DFT results

Calculations on the La_Hf-N_O associate in HfZrO₄ (Pc) (polar orthorhombic phase, Hf and Zr in alternate (001) planes, charge +2, at a 4-fold site of O, C1 symmetry, local vibrational mode: the 2nd highest of 2) with r2SCAN (remark: may lie within the host's longitudinal optical band) yield a mode kinetic energy fraction on the defect N of 0.24, a fraction of the mode's kinetic energy on a nearby O atom (larger contribution of 2 such atoms) of 0.17, a normalised kinetic energy distribution (KED) weight of the O atom contributing less to the mode out of 2 nearby of 0.07, a fraction of the mode's kinetic energy on one O atom 1.44 Å from the defect N atom of 0.06 and a fraction of the mode's kinetic energy on one O atom 1.45 Å from the defect N atom of 0.05.
With r2SCAN, we obtain for the Si_In-Hᵢ associate in ZB InP (charge 0, C3v symmetry, local vibrational mode: the 2nd highest of 7, a bend or wag of H across its bond to Si, 2-fold degenerate) a mode kinetic energy fraction on the defect H of 0.98.
With r2SCAN, we obtain for Be on Ga's site next to F on N's site in wurtzite GaN (P63mc) (charge +1, Cs symmetry, local vibrational mode: the 4th highest of 5, in a phonon gap) a mode kinetic energy fraction on the defect Be of 0.60, a mode kinetic energy fraction on N at 1.70 Å from the defect Be atom (higher value of 2 such neighbors) of 0.12, a mode kinetic energy fraction on N at 1.70 Å from the defect Be atom (lower value of 2 such neighbors) of 0.06, a fraction of the mode's kinetic energy on one N atom 1.71 Å from the defect Be atom of 0.05 and a tilt of the defect Be atom's oscillation direction away from the c-axis of 76 degrees.
With r2SCAN, we obtain for the F_O-V_Hf associate in hafnon (HfSiO₄) (charge -1, C1 symmetry, local vibrational mode: the 2nd highest of 3 found about its light atoms, mainly a stretch of Si-O, in a phonon gap) a mode kinetic energy fraction on the defect O of 0.60, a fractional contribution to the mode kinetic energy from a Si neighbour 1.71 Å away from the O of the defect of 0.26, a normalised kinetic energy distribution (KED) weight in the mode for a neighbouring O atom 1.49 Å away from the defect's O of 0.06 and a tilt of the defect O atom's oscillation direction away from the c-axis of 56 degrees.
Calculations on P on C's site next to Si on C's site in 4H-SiC (P63mc) (4H polytype, charge +1, Cs symmetry, local vibrational mode: the 2nd highest of 3, in a phonon gap) with r2SCAN yield a mode kinetic energy fraction on the defect Si of 0.45, a fraction of the mode's kinetic energy on one Si atom 2.15 Å from the defect Si (larger fraction of 2 such atoms) of 0.21, a fractional contribution to the mode kinetic energy from the lesser contributor of 2 silicon atoms 2.15 Å from the defect's silicon of 0.20 and a tilt of the defect Si atom's oscillation direction away from the c-axis of 89 degrees.
Calculations on the point defect O_P in zinc-blende GaP (F4̄3m) (charge +1, C3v symmetry, local vibrational mode: the 2nd highest of 2 found about its light atoms, in a phonon gap) with r2SCAN yield a mode kinetic energy fraction on the defect O of 0.63, a fraction of the mode's kinetic energy on a Ga atom 2.03 Å from the defect's O atom (largest fraction among 3 such atoms) of 0.06, a fraction of the mode's kinetic energy on a Ga atom 2.03 Å from the defect's O atom (2nd largest fraction among 3 such atoms) of 0.06, a fraction of the mode's kinetic energy on a Ga atom 2.03 Å from the defect's O atom (3rd largest fraction among 3 such atoms) of 0.06 and a vibration angle of the defect's O atom from a ⟨111⟩ direction of 0 degrees.
Calculations on the P_Te-Hᵢ associate in zinc-blende CdTe (charge 0, C3v symmetry, local vibrational mode: the highest of 4, mainly a stretch of P-H) with r2SCAN (remark: the structure may be metastable in r2SCAN) yield a mode kinetic energy fraction on the defect H of 0.97, a mode kinetic energy fraction on the defect P of 0.03 and a vibration angle of the defect's H atom from a ⟨111⟩ direction of 0 degrees.
With r2SCAN, we obtain for the Be_Ga-V_O associate in beta-Ga₂O₃ (C2/m) (charge +1, at a 4-fold site of Ga and a 3-fold site of O, Cs symmetry, local vibrational mode: the highest of 2) a mode kinetic energy fraction on the defect Be of 0.68, a mode kinetic energy fraction on O at 1.56 Å from the defect Be atom (higher value of 2 such neighbors) of 0.14 and a mode kinetic energy fraction on O at 1.56 Å from the defect Be atom (lower value of 2 such neighbors) of 0.13.
With r2SCAN, we obtain for the point defect P_Ge in hexagonal GeO₂ (charge +1, C2 symmetry, local vibrational mode: the 9th highest of 9, in a phonon gap) a normalised kinetic energy distribution (KED) weight of the Ge atom contributing less to the mode out of 2 nearby of 0.07.
Calculations on B on Si's site next to a vacancy of Si in zinc-blende SiGe (F-43m) (an ordered alloy, charge 0, Cs symmetry, local vibrational mode: the 3rd highest of 3, mainly a stretch of Ge-B) with r2SCAN (remark: the cell may be too small; may depend on the cell's size and k-points) yield a mode kinetic energy fraction on the defect B of 0.90, a fractional contribution to the mode kinetic energy from a Ge neighbour 2.18 Å away from the B of the defect of 0.04 and a vibration angle of the defect's B atom from a ⟨111⟩ direction of 12 degrees.
Calculations on Be on Al's site next to interstitial H in wurtzite AlN (P63mc) (charge 0, C3v symmetry, local vibrational mode: the only one, mainly a stretch of N-H) with r2SCAN yield a mode kinetic energy fraction on the defect H of 0.94, a fraction of the mode's kinetic energy on one N atom 1.01 Å from the defect H atom of 0.06 and a tilt of the defect H atom's oscillation direction away from the c-axis of 0 degrees.
With r2SCAN, we obtain for the S_As-V_Ga associate in CuAu-I ordered InGaAs₂ (In and Ga in alternate (001) planes (the real alloy is mostly random), charge -2, Cs symmetry, local vibrational mode: the 2nd highest of 2) a mode kinetic energy fraction on the defect S of 0.84, a mode kinetic energy fraction on In at 2.56 Å from the defect S atom (higher value of 2 such neighbors) of 0.04, a mode kinetic energy fraction on In at 2.56 Å from the defect S atom (lower value of 2 such neighbors) of 0.04 and a tilt of the defect S atom's oscillation direction away from the c-axis of 90 degrees.